Computed values

Within DFT (PBEsol), Ag₂CeYSe₄ (C2/m) is found to have a density of 6.739 g/cm³, a mean distance to the nearest neighbour of 2.810 Å, a lattice constant a of 12.52 Å, a lattice constant b of 4.198 Å, a lattice constant c of 7.262 Å and a β of the conventional cell of 100.9 °.
Within r2SCAN meta-GGA, Co₃Pt₂Si₁₀ (I4/mmm) is found to have a density of 6.835 g/cm³, a mean distance to the nearest neighbour of 2.324 Å, a lattice constant a of 3.789 Å, a lattice constant c of 28.69 Å and a mean distance from the Pt site to its 8 nearest neighbours of 2.491 Å.
Within DFT (PBEsol), rock-salt InSb (Fm-3m) is found to have a density of 7.138 g/cm³, a mean distance to the nearest neighbour of 3.019 Å, a lattice constant a of 6.038 Å and a mean distance from the Sb site to its 6 nearest neighbours of 3.019 Å. Measurements on InSb (F-43m) find a density of 5.775 g/cm³ (298 K).
KSbHf2O6 (I-42m) was studied in DFT (PBEsol), where its density equals 7.803 g/cm³, its mean distance to the nearest neighbour equals 2.162 Å, its lattice constant a equals 5.621 Å, its lattice constant c equals 8.269 Å and its mean distance from the K site to its 8 nearest neighbours equals 2.772 Å.
TaW₄ (R-3m) was studied in DFT (PBE), where its density equals 18.50 g/cm³, its mean distance to the nearest neighbour equals 2.759 Å, its lattice constant a equals 4.530 Å, its lattice constant c equals 13.88 Å and its mean distance from the Ta site to its 8 nearest neighbours equals 2.785 Å.
Within r2SCAN meta-GGA, ZrSe (P6₃/mmc) is found to have a density of 7.070 g/cm³, a mean distance to the nearest neighbour of 2.754 Å, a lattice constant a of 3.528 Å, a lattice constant c of 7.418 Å and a mean distance from the Se site to its 6 nearest neighbours of 2.754 Å.
Within DFT-LDA, zinc-blende SiC (uniaxial [001] strain of -2.4%) is found to have a density of 3.322 g/cm³, a mean distance to the nearest neighbour of 1.868 Å, a shortest distance from Si to its first shell of neighbours of 1.868 Å, a longest distance from Si to its first shell of neighbours of 1.868 Å and a mean transverse strain of 0.664 %. In experiments on unstrained SiC (β, face-centered cubic, F-43m), the density is 3.22 g/cm³ (X-ray density).
HfNbN₂ (C2/m) (atomic ordering with R-3m symmetry) was studied in r2SCAN meta-GGA, where its density equals 11.15 g/cm³ and its mean distance to the nearest neighbour equals 2.217 Å.
Within DFT (PBEsol), EuIn₂Si₂ (P4mm) is found to have a density of 5.327 g/cm³, a mean distance to the nearest neighbour of 2.790 Å, a lattice constant a of 4.378 Å, a lattice constant c of 7.121 Å and a mean distance from the Eu site to its 9 nearest neighbours of 3.238 Å.
BiS (Fm-3m) was studied in DFT (PBE), where its density equals 7.624 g/cm³, its mean distance to the nearest neighbour equals 2.972 Å, its lattice constant a equals 5.944 Å and its mean distance from the Bi site to its 6 nearest neighbours equals 2.972 Å. Experimentally, BiS (phase not stated) has a density of 7.7 g/cm³.
Na2SnPbI6 (P4/m) was studied in DFT (PBE), where its density equals 4.103 g/cm³, its mean distance to the nearest neighbour equals 3.258 Å, its lattice constant a equals 8.578 Å, its lattice constant c equals 6.234 Å and its mean distance from the Na site to its 8 nearest neighbours equals 3.990 Å.
rock-salt NaCl (Fm-3m) (uniaxial [001] strain of +2%) was studied in DFT (PBEsol), where its density equals 2.188 g/cm³, its mean distance to the nearest neighbour equals 2.788 Å, its shortest distance from Cl to its first shell of neighbours equals 2.788 Å, its longest distance from Cl to its first shell of neighbours equals 2.853 Å and its mean transverse strain equals -0.323 %. As measured, unstrained NaCl (Fm-3m) has a density of 2.165 g/cm³ (printed as relative density).
Within DFT (PBE), Sn₆SSe₅ (C2/m) is found to have a density of 5.774 g/cm³, a mean distance to the nearest neighbour of 2.977 Å, a lattice constant a of 7.374 Å, a lattice constant b of 12.78 Å, a lattice constant c of 7.377 Å and a β of the conventional cell of 109.5 °.
RhCd (P6₃/mmc) was studied in DFT (PBEsol), where its density equals 9.177 g/cm³, its mean distance to the nearest neighbour equals 2.591 Å, its lattice constant a equals 4.318 Å, its lattice constant c equals 4.826 Å and its mean distance from the Cd site to its 6 nearest neighbours equals 2.770 Å.
Within PBE+D3(BJ), ZnSnN2 (P-6m2) is found to have a density of 5.962 g/cm³, a mean distance to the nearest neighbour of 1.990 Å, a lattice constant a of 3.447 Å, a lattice constant c of 5.742 Å and a mean distance from the Sn site to its 3 nearest neighbours of 1.990 Å.
Within DFT (PBE), RuFe (Pm-3m) is found to have a density of 10.04 g/cm³, a mean distance to the nearest neighbour of 2.564 Å, a lattice constant a of 2.960 Å and a shortest distance from Ru to another atom of 2.564 Å.
KBe₂BO₃F₂ (R32) was studied in DFT (PBEsol), where its density equals 2.397 g/cm³, its mean distance to the nearest neighbour equals 1.598 Å, its lattice constant a equals 4.432 Å, its lattice constant c equals 18.80 Å and its mean distance from the K site to its 6 nearest neighbours equals 2.757 Å. When it is measured, the density is 2.41 g/cm³ (single crystal) and a = 4.427, c = 18.744 Å.
Within DFT (PBE), SiTi (Fm-3m) (ε_biax = -0.5% in the (001) plane) is found to have a density of 3.844 g/cm³, a mean distance to the nearest neighbour of 2.535 Å, a shortest distance from Si to its first shell of neighbours of 2.535 Å, a longest distance from Si to its first shell of neighbours of 2.553 Å and a strain normal to the (001) plane of 0.177 %. In the lab, unstrained SiTi (orthorhombic, Pnma) shows a density of 4.24 g/cm³.
Within DFT (PBE), CaSi (P6₃/mmc) is found to have a density of 2.244 g/cm³, a mean distance to the nearest neighbour of 3.069 Å, a lattice constant a of 3.584 Å, a lattice constant c of 9.068 Å and a shortest distance from Ca to another atom of 3.069 Å. In the lab, CaSi (Cmcm) shows a density of 2.386 g/cm³ (X-ray).
Within DFT-LDA, RuPdTiSi₆ (P3m1) is found to have a density of 5.142 g/cm³, a mean distance to the nearest neighbour of 2.436 Å, a lattice constant a of 3.718 Å, a lattice constant c of 11.44 Å and a mean distance from the Ti site to its 8 nearest neighbours of 2.615 Å.
Li₂TiO₃ (Immm) was studied in DFT (PBEsol), where its density equals 3.576 g/cm³, its mean distance to the nearest neighbour equals 1.972 Å, its lattice constant a equals 2.907 Å, its lattice constant b equals 3.946 Å, its lattice constant c equals 8.884 Å and its mean distance from the Li site to its 6 nearest neighbours equals 2.082 Å. Experiment gives Li2TiO3 (β, C2/c) a density of 3.412 g/cm³ (ceramic, biphasic sample, nominal 50 mol% Li2TiO3 in Li4SiO4, XRD Rietveld refinement).
Sn₃CdO₄ (Cm) was studied in rev-vdW-DF2, where its density equals 6.692 g/cm³, its mean distance to the nearest neighbour equals 2.159 Å, its lattice constant a equals 5.150 Å, its lattice constant b equals 4.569 Å, its lattice constant c equals 11.40 Å and its β of the conventional cell equals 99.88 °.
CdHgS2 (R3m) was studied in DFT (PBEsol), where its density equals 6.227 g/cm³, its mean distance to the nearest neighbour equals 2.535 Å, its lattice constant a equals 4.146 Å, its lattice constant c equals 40.54 Å and its mean distance from the S site to its 4 nearest neighbours equals 2.537 Å.
zinc-blende GaN (ε_biax = +2% in the (110) plane) was studied in r2SCAN meta-GGA, where its density equals 5.934 g/cm³, its mean distance to the nearest neighbour equals 1.958 Å, its shortest distance from N to its first shell of neighbours equals 1.958 Å, its longest distance from N to its first shell of neighbours equals 1.977 Å and its strain normal to the (110) plane equals -1.005 %. Experiment gives unstrained GaN (zincblende, F-43m) a density of 6.095 g/cm³.